Simulation summary

[r2SCAN meta-GGA] CoPd6Zn (P4/mmm, No. 123): length of lattice vector a = 3.838 Å, c = 7.795 Å
[DFT (PBEsol)] MoP, film with its surfaces parallel to the (110) planes, thickness of about 8 Å, with substitution of the outermost P by As: work function = 4.46 eV